Calculations on the reaction N-H* + Ru(tmm)(CO)3 → N-Ru(CO)3(tmm·H)* (Ru(tmm)(CO)3 = tricarbonyl(trimethylenemethane)ruthenium) at a full inhibitor layer of benzenethiol (bound by PhSH + NH2* → C6H5S* + NH3; 3.4 per nm²) on amorphous Si3N4 with 4.3 NH2 and 4.3 NH per nm² (1.16 nm² cell) with HSE06-D3(BJ)//r2SCAN+rVV10 (remark: not checked against measurements; from a constrained structure, not a true saddle; its edge-sharing tetrahedra may be unusually reactive; one patch of a glass that a learned potential made; the slab has a lower form) yield a transition-state energy (relative to the separated reactants) of 3.70 eV, an activation barrier (from the adsorbed state) of 4.21 eV and a shift of the transition-state energy by the inhibitor (inhibited less uninhibited surface, each at its best site) of 3.35 eV.
Calculations on the reaction SiH3(NiPr2) → SiH2(NiPr2)* + H* (SiH3(NiPr2) = (diisopropylamino)silane) at a full inhibitor layer of (dimethylamino)trimethylsilane (bound by SiMe3(NMe2) → SiC5H14N* + ½ H2; 2.0 per nm²), less one molecule per cell, on bare W(110) (1.48 nm² cell) with rev-vdW-DF2//r2SCAN+rVV10 (remark: not checked against measurements) yield a transition-state energy (relative to the separated reactants) of -3.11 eV, an activation barrier (from the adsorbed state) of 0.03 eV and a reaction energy (from the separated reactants to the adsorbed products) of -3.49 eV.
With optB88-vdW//r2SCAN+rVV10, we obtain for the reaction [C2H3O2]* + MoF6 → F* + [C2H3O2]MoF5 at a full inhibitor layer of acetic acid (bound by AcOH + OH* → C2H3O2* + H2O; 3.4 per nm²) on amorphous SiO$_{2}$ with 4.1 OH/nm² (1.45 nm² surface unit cell) (remark: not checked against measurements; an unconfirmed saddle; one patch of a glass that a learned potential made; the slab has a lower form) a transition-state energy (relative to the separated reactants) of 0.82 eV and an activation barrier (from the adsorbed state) of 1.26 eV.
With optB88-vdW//r2SCAN+rVV10, we obtain for the reaction [C2H5O]* + MoOCl4 → Cl* + [C2H5O]MoOCl3 at a full inhibitor layer of ethanol (bound by EtOH → C2H5O* + ½ H2; 6.7 per nm²) on bare TiN(100) (1.78 nm² cell) (remark: not checked against measurements; from a constrained structure, not a true saddle) a transition-state energy (relative to the separated reactants) of 0.55 eV.
Calculations on the reaction MoO2Cl2 → MoO2Cl2* (between the inhibitors) at a full inhibitor layer of ethanethiol (bound by EtSH → C2H5S* + ½ H2; 5.9 per nm²), less one molecule per cell, on clean (110) facet of Mo (1.54 nm² surface unit cell) with r2SCAN+rVV10 (remark: not checked against measurements; the top may be a constrained point on the way into the layer) yield a transition-state energy (relative to the separated reactants) of -1.24 eV.
Calculations on the reaction O-[C4H12NSi]* + Hf(MeCp)2Me(OMe) → O-Hf(MeCp)2(OMe)* + [C4H12NSi]Me (Hf(MeCp)2Me(OMe) = methoxo(methyl)bis(methylcyclopentadienyl)hafnium) at a full inhibitor layer of bis(dimethylamino)dimethylsilane (bound by SiMe2(NMe2)2 + H* → SiC4H12N* + C2H7N; 1.7 per nm²), less one molecule per cell, on amorphous HfO$_{2}$ with 6.7 OH/nm² (1.19 nm² surface unit cell) with ωB97M-V//r2SCAN+rVV10 (remark: not checked against measurements; an unconfirmed saddle; one patch of a glass that a learned potential made; other bonds change too) yield a transition-state energy (relative to the separated reactants) of 1.42 eV and an activation barrier (from the adsorbed state) of 2.98 eV.
Calculations on the reaction O-H* + MoO2Cl2 → O-MoO2Cl* + HCl at a full inhibitor layer of tris(dimethylamino)(methyl)silane (bound by SiMe(NMe2)3 + H* → SiC5H15N2* + C2H7N; 1.8 per nm²) on amorphous Al$_{2}$O$_{3}$ with 7.2 OH/nm² (1.11 nm² surface unit cell) with r2SCAN+rVV10 (remark: not checked against measurements; one patch of a glass that a learned potential made; other bonds change too; the slab has a lower form) yield a transition-state energy (relative to the separated reactants) of -0.14 eV, an activation barrier (from the adsorbed state) of 1.14 eV, a reaction energy (from the separated reactants to the adsorbed products) of -0.54 eV and a reaction energy (from the separated reactants to the separated products) of -0.17 eV.
Calculations on the reaction [C4H9S]* + MoO2Cl2 → Cl* + [C4H9S]MoO2Cl at a full inhibitor layer of butanethiol (bound by BuSH → C4H9S* + ½ H2; 5.4 per nm²) on bare Pt(111) (1.67 nm² cell) with r2SCAN+rVV10 (remark: not checked against measurements; from a constrained structure, not a true saddle; the top may be a constrained point on the way into the layer) yield a transition-state energy (relative to the separated reactants) of 0.99 eV.
With r2SCAN+rVV10, we obtain for the reaction Ru(dmbd)(CO)3 → Ru(dmbd)(CO)3* (between the inhibitors; Ru(dmbd)(CO)3 = tricarbonyl(2,3-dimethylbutadiene)ruthenium) at a full inhibitor layer of (dimethylamino)trimethylsilane (bound by SiMe3(NMe2) → SiC5H14N* + ½ H2; 1.9 per nm²) on clean (0001) facet of Ru (1.57 nm² surface unit cell) (remark: not checked against measurements; the inhibitors move aside, over an unknown barrier; the top may be a constrained point on the way into the layer) a transition-state energy (relative to the separated reactants) of 0.67 eV and an activation barrier (from the adsorbed state) of 1.23 eV.
With r2SCAN+rVV10, we obtain for the reaction Si-CH3 + H2O → Si-OH + CH4 of one molecule with one Si-CH3 bond in amorphous SiCN:H dielectric whose H atomic fraction is 39% (represented by Si$_{36}$N$_{22}$C$_{28}$H$_{54}$) (minimum encountered when sampling such bonds) (remark: barely checked against measurements; the glass is a bond-switching model; probably about 0.2 eV too low, to judge by coupled cluster on molecules) a transition-state energy (relative to the free gas and the empty glass) of 1.33 eV.
Calculations on the reaction Si-F + NH3 → Si-NH2 + HF of one molecule with one Si-F bond in fluorosilicate glass (SiOF) with 7% F (modelled as Si36F8O68) (at one 1.58 Å bond picked for a low transition state, with the attacked Si bonded to F at 1.58, O at 1.60, O at 1.61 and O at 1.62 Å, and the leaving F to Si at 1.58 Å, the 1st of 2 such) with r2SCAN+rVV10 (remark: barely checked against measurements; the glass is a bond-switching model; other bonds change too; probably about 0.2 eV too low, to judge by coupled cluster on molecules; the highest of 2 saddles) yield a transition-state energy (relative to the free gas and the empty glass) of 0.45 eV and an activation barrier (from the molecule's lowest state beside the bond) of 0.68 eV.
Calculations on the reaction Si-CH3 + HCl → Si-Cl + CH4 of one molecule with one Si-CH3 bond in amorphous carbon-doped silicon oxide (SiCOH) with a methyl/Si molar ratio of unity (represented by Si$_{22}$C$_{22}$O$_{33}$H$_{66}$) (minimum encountered when sampling such bonds) with r2SCAN on r2SCAN+rVV10 geometries (remark: barely checked against measurements; the glass is a bond-switching model; probably about 0.2 eV too low, to judge by coupled cluster on molecules) yield a transition-state energy (relative to the free gas and the empty glass) of 1.40 eV.